Calculated properties

DD-PBE0 on HSE06 geometries gives a W-for-Ga substitution in zinc-blende gallium monoarsenide (F-43m) (charge +1, spin 1, about Td symmetry, nucleus: As with 1 W at 2.46 Å and 3 Ga at 2.49 Å, 2.46 Å from the atom with the most spin, mean of 4 alike) a quadrupole coupling constant e²qQ/h of ⁷⁵As of -50.1 MHz and a Voronoi atomic spin population ρ of 0.009 electrons.